Formula & System & Theory & Remark & Result \\
\hline
fcc Cu Σ7 (321)[$\bar{1}$11] symmetrical tilt boundary containing Pd & substitutional at the most open Cu site, one solute per 0.96 nm² & r²SCAN & this method missed its lab check & solute binding energy relative to a substitutional site in bulk Cu, negative if bound -0.31 eV \\
Hf impurity at the coincidence-matched Cu(111)/bilayer-graphene heterointerface & substituting for Cu 0.7 Å from the interface plane, one solute atom per 0.66 nm², matched at 12:13 surface cells, rotated by 16.1°, graphene strained by -1.5% and -1.5% & r²SCAN+rVV10 & not checked against measurements; an idealized interface, with no sites tried inside the graphene & solute binding energy relative to a substitutional site in bulk Cu, negative if bound -0.67 eV \\
Hf at the Cu(111)/TiN(111) coincidence interface with Ti-terminated TiN & one solute atom per 0.66 nm², with TiN strained -2.4% and -2.4% to fit a 4:3 surface-cell match at 30° rotation & r²SCAN & not checked against measurements; an idealized interface, with no sites tried inside the TiN & segregation energy at the most stable site, relative to a substitutional site in bulk Cu (negative = favorable segregation) -0.05 eV \\
hafnium at the coincidence interface joining the (111) face of copper to the tantalum-terminated (0001) face of trigonal Ta$_{2}$N & one solute atom per 0.72 nm², with Ta$_{2}$N strained -1.2% and -1.2% to fit a 13:9 surface-cell match at 13.9° rotation & PBEsol & not checked against measurements; an idealized interface, with no sites tried inside the Ta2N & segregation energy at the most stable site, relative to a substitutional site in bulk Cu (negative = favorable segregation) -0.29 eV \\
Os at the coincidence interface of Cu(111) with β-Si3N4(0001) & one solute atom per 0.50 nm², matched at 9:1 surface cells, rotated by 0°, Si3N4 strained by -0.3% and -0.3% & r²SCAN & not checked against measurements; an idealized interface, with no sites tried inside the Si3N4 & segregation energy at the most stable site, relative to a substitutional site in bulk Cu (negative = favorable segregation) -0.40 eV \\
Cr at the coincidence interface of Cu(111) with bcc Ta(110) & one solute atom per 0.78 nm², matched at 14:10 surface cells, rotated by 10.2°, Ta strained by 3.1% and -2.7% & PBEsol & not checked against measurements; an idealized interface, with no sites tried inside the Ta & segregation energy at the most stable site, relative to a substitutional site in bulk Cu (negative = favorable segregation) -0.31 eV \\
Y at the coincidence boundary between Cu (111) and Ru (0001) & replacing the most compressed Cu, coverage one solute atom per 0.72 nm², 13:12 matching of surface cells, rotation 16.1°, Ru strain -2.7% and -2.7% & r²SCAN & not checked against measurements; an idealized interface, with no sites tried inside the Ru & solute binding energy relative to a substitutional site in bulk Cu, negative if bound 0.09 eV \\
S at the coincidence interface of Cu(111) with two sheets of 2H-MoS2 & one solute atom per 1.04 nm², with MoS$_{2}$ strained -0.2% and -0.2% to fit a 19:12 surface-cell match at 6.6° rotation & r²SCAN+rVV10 & not checked against measurements; an idealized interface, with no sites tried inside the MoS2 & segregation energy at the most stable site, relative to a substitutional site in bulk Cu (negative = favorable segregation) -1.03 eV \\